First-principles data

According to DFT-r2SCAN, tungsten atom in place of aluminum at the Σ5 [001](310) symmetric tilt grain boundary in L12 Al₃Sc (on an Al site at a distance of 3.3 Å from the grain boundary plane, 1 solute atom per 1.06 nm² of boundary) (remark: not checked against measurements) has a ΔE_seg from a substitutional site in bulk Al₃Sc (negative = attractive) of -0.35 eV.